Computed values

monoclinic Rb$_2$MoSe$_2$S (C2/m) was studied in r²SCAN+rVV10 shifted to the HSE06 gap, where its calculated absorption threshold measured from the band-gap energy equals 0.08 eV, its direct absorption onset at α = 10 μm⁻¹ equals 1.40 eV and its ideal solar cell efficiency η (thickness L = 0.5 μm, direct absorption) equals 27.6 %. monoclinic Hf$_2$TiNi$_2$Pd$_2$As$_4$ (Pm) was studied in r²SCAN, where its elastic shear modulus equals 63.2 GPa, its Young's modulus E equals 165 GPa, its Poisson ratio (ν) equals 0.31, its D$_{calc}$ equals 9.56 g/cm^3, its hydrostatic bulk modulus equals 143 GPa and its elastic anisotropy (universal index) equals 0.18.